First-principles data

DFT (PBEsol) gives Zr$_4$CuO$_2$ (Cmcm) a density of 7.39 g/cm³, an energy relative to competing phases of 27 meV per atom and a DOS at the Fermi level of 0.48 per eV per atom.

r2SCAN, from the Fermi surface gives SrAl$_2$H$_2$ (P-3m1) a mean free-carrier plasma frequency ω$_{pl}$ of 1.38 eV.

r2SCAN meta-GGA predicts that a RaGa$_2$O$_4$(11-20) slab (P6$_3$) has a surface formation energy of 1.25 J/m^2.

r2SCANh predicts that chalcopyrite CdSnP$_2$ has a high-frequency dielectric constant of 9.76, a frequency of the lowest Γ-point optical mode of 61 cm^-1 and a max. Gamma-point phonon frequency (incl. LO/TO splitting) of 364 cm^-1. In the lab, CdSnP2 (I-42d) shows an electronic permittivity of 10 (chalcopyrite).

G0W0@r2SCAN gives Sr$_4$GaSn$_3$ (Pmm2) a G0W0 electron lifetime at 2 eV of 5.4 fs, a single-shot GW inelastic MFP of excited electrons at 2 eV of 2.5 nm, a single-shot GW inelastic MFP of excited electrons at 5 eV of 0.7 nm, a G0W0 quasiparticle lifetime of holes 2 eV below the Fermi level of 3.2 fs and a hot-hole inelastic mean free path λ$_h$ at 2 eV from one-shot GW of 1.2 nm.

r2SCAN meta-GGA predicts that a Ca$_4$PdO$_6$(11-20) slab (R-3c) has a surface formation energy of 1.00 J/m^2.

r2SCAN+rVV10 predicts that Ca$_4$Te$_3$S (R3m) has a formation energy from the elements of -1.70 eV atom⁻¹.

DD-RSH-CAM with spin-orbit coupling predicts that ZnTiNb$_2$O$_8$ (P2) has a calculated VBM–CBM gap of 5.03 eV.

G0W0@r2SCAN (with r2SCAN's spin-orbit coupling added) gives LuOBr (P4/nmm) a calculated smallest direct gap from G0W0 with spin-orbit coupling of 6.42 eV and a calculated difference between the direct and fundamental band gaps (G0W0+SOC) of 0.05 eV.

r2SCAN meta-GGA gives NiB (Cmcm) a magnetic moment of 0.00 μ_B/atom.

r2SCAN meta-GGA gives Nd2Pt4Al3 (Cmce) a density of 11.45 g/cm³, an energy relative to competing phases of 25 meV per atom and a DOS at the Fermi level of 0.48 per eV per atom.

r2SCAN meta-GGA gives rock salt SnP a mean atomic volume of 21.4 Å³/atom.

HSE06 hybrid DFT gives Mg$_2$NbN$_3$ (C2/c) a calculated smallest direct band-gap energy E$_g$,dir of 3.09 eV, a calculated electronic band gap E$_g$ with SOC included of 2.38 eV, a density of 4.17 g/cm³ and an energy relative to competing phases of -131 meV per atom.

the Boltzmann equation for a metal (r2SCAN, scaled by Ziman's formula, with PBEsol's spin-orbit correction) gives PtTe (R-3m) a r2SCAN Ziman electron-phonon resistivity at 77 K, SOC-corrected where applicable of 3.16 micro-ohm cm.

HSEsol, of the electrons alone, at long wavelengths gives Mg$_2$CdZn$_2$Se$_5$ (Imm2) a refractive index anisotropy (Δn) of 0.015 and a refraction index of 2.305.

r2SCAN meta-GGA gives La2Pt2O7 (Fd-3m) (temperature: 300) a LTC in the direction of easiest heat flow at 300 K from the phonon Boltzmann equation at the r2SCAN level of 12.40 W/mK, an average lattice thermal conductivity κ$_L$ at 300 K without isotope scattering (Boltzmann transport equation, r2SCAN) of 12.45 W/mK, a relative weight of four-phonon processes in the scattering of heat-conducting phonons at 300 K (r2SCAN Boltzmann transport) of 4.8 %, a thermal-conductivity-weighted median phonon mean free path at 300 K from r2SCAN BTE calculations of 138.4 nm, an aa component of the lattice thermal conductivity tensor at 300 K (BTE with r2SCAN force constants) of 12.40 W/mK and a κ$_L$ along b at 300 K (r2SCAN, phonon BTE) of 12.40 W/mK.

r2SCAN meta-GGA predicts that Sc$_8$N$_5$ (R-3m) has a density of 3.81 g/cm³, an energy relative to competing phases of 43 meV per atom, a cohesive energy of 5.96 eV atom⁻¹ and a DOS at the Fermi level of 0.54 per eV per atom.

HSE06 hybrid DFT gives chalcopyrite AgGaSe$_2$ a smallest vertical energy difference, up to 5 eV, between the electron band and the next band near the conduction band edge in HSE06 of 1.77 eV.

anisotropic Eliashberg theory in r2SCAN gives NaSc2S3 (P-3m1) (spin-orbit: if heavy) an anisotropic Migdal–Eliashberg critical temperature T$_c$ (r²SCAN, SOC-corrected where applicable) of 0.2 K.

Boltzmann equation in r2SCAN+rVV10 gives Ge$_2$S$_3$ (C2/m) (temperature: 300) an average κ$_L$ at 300 K (BTE, r2SCAN) of 1.92 W/mK, a minimum over directions of the lattice thermal conductivity κ$_l$ at 300 K from r2SCAN Boltzmann transport of 0.70 W/mK, a r2SCAN+rVV10 anisotropy ratio (max/min) of the lattice thermal conductivity at 300 K of 4.05, a r2SCAN+vdW average phonon linewidth-to-frequency ratio at 300 K of 1.6 % and a wave-like tunneling fraction of the lattice thermal conductivity at 300 K from the Boltzmann transport equation with r2SCAN of 6.48 %.

optB86b-vdW predicts that Y$_8$C$_3$O (R-3m) has a formation energy from the elements of -0.81 eV atom⁻¹.

r2SCAN meta-GGA gives a Ba$_4$Ga$_2$O$_7$(010) slab (P2$_1$/c) a surface formation energy of 0.83 J/m^2.

Boltzmann equation in r2SCAN predicts that BaGeTeO$_6$ (P312) has a wave-like tunneling fraction of the lattice thermal conductivity at 300 K from the Boltzmann transport equation with r2SCAN of 2.17 %, a ratio of maximum to minimum directional lattice thermal conductivity at 300 K from the Boltzmann transport equation with the r2SCAN functional of 2.19, a minimum over directions of the lattice thermal conductivity κ$_l$ at 300 K from r2SCAN Boltzmann transport of 4.61 W/mK, a mean relative phonon linewidth at 300 K (BTE, r2SCAN) of 1.11 %, an average κ$_L$ at 300 K (BTE, r2SCAN) of 8.27 W/mK and a r2SCAN orientationally averaged lattice thermal conductivity κ$_{lat}$ for 20 nm grains at 300 K of 3.73 W/mK.

G0W0 with spin-orbit coupling predicts that RbSH (P2$_1$/m) has a calculated VBM–CBM gap of 5.77 eV.

r2SCAN meta-GGA predicts that TaRu7 (P-6m2) has a density of 13.16 g/cm³, an energy relative to competing phases of 39 meV per atom, a cohesive energy of 6.60 eV atom⁻¹ and a DOS at the Fermi level of 1.02 per eV per atom.

r2SCAN meta-GGA gives Ca$_2$IrO$_4$ (P-62m) (remark: the magnetic order is undecided) a maximum on-site magnetic moment of 0.45 Bohr magnetons, a spontaneous magnetization of 0.05 T, a Fermi-level spin polarization magnitude of 41 % and an energy gain of the FM state over the most stable alternative spin configuration of -4 meV per magnetic atom.

r2SCAN meta-GGA predicts that ZnBe2S3 (Fdd2) has a thermal-conductivity-weighted median phonon mean free path at 300 K from r2SCAN BTE calculations of 346.4 nm, an average lattice thermal conductivity κ$_L$ at 300 K without isotope scattering (Boltzmann transport equation, r2SCAN) of 20.51 W/mK and a relative weight of four-phonon processes in the scattering of heat-conducting phonons at 300 K (r2SCAN Boltzmann transport) of 4.6 %.

r2SCAN meta-GGA gives ZnInAsSe (Pmn2$_1$) (temperature: 300) a LTC in the direction of easiest heat flow at 300 K from the phonon Boltzmann equation at the r2SCAN level of 10.33 W/mK, an average lattice thermal conductivity κ$_L$ at 300 K without isotope scattering (Boltzmann transport equation, r2SCAN) of 10.06 W/mK, a relative weight of four-phonon processes in the scattering of heat-conducting phonons at 300 K (r2SCAN Boltzmann transport) of 12.5 %, a thermal-conductivity-weighted median phonon mean free path at 300 K from r2SCAN BTE calculations of 153.6 nm, an aa component of the lattice thermal conductivity tensor at 300 K (BTE with r2SCAN force constants) of 10.14 W/mK and a κ$_L$ along b at 300 K (r2SCAN, phonon BTE) of 10.33 W/mK.

rev-vdW-DF2 gives Cs$_3$YF$_6$ (I4/mmm) a calculated VBM–CBM gap of 5.21 eV.

r2SCANh gives Bi$_{14}$MoO$_{24}$ (P1) (remark: without LO-TO splitting) a highest optical phonon frequency at Γ of 921 cm^-1.

r2SCAN meta-GGA gives Sc$_5$Ru (C2/m) a shear modulus of 39 GPa and an elastic modulus of 97 GPa.

r2SCAN meta-GGA gives a PrTc$_4$Si$_2$(010) slab (Cmmm) a surface formation energy of 1.58 J/m^2.